* tetragonal ordered LaAl$_{0.5}$Ga$_{0.5}$O$_3$ (P4/mmm), (2+2) SL: SevenNet-l3i5 (machine-learned potential) E$_{form}$ -2.96 eV atom⁻¹
* ordered In$_{0.5}$Ga$_{0.5}$S, atomically thin sheet, two monolayers in the same orientation, sulfur above sulfur: PBE+rVV10L calculated direct gap E$_g$,dir 1.601 eV
* SeTeW, atomically thin sheet, bilayer, one layer rotated by 180°, Se directly above Te: rVV10 calculated direct gap E$_g$,dir 0.743 eV
* Zr2Ti2NbWN6 (P3m1), 2 + 2 superlattice: DFT (PBEsol) volume per atom 10.4 Å^3/atom